Calculated properties

1. BaCdAsF (P4/nmm), calculated at 300 K: r2SCAN meta-GGA median free path (heat carriers) 32 nm, median speed (heat carriers) 1.9 km/s, median lifetime (heat carriers) 15 ps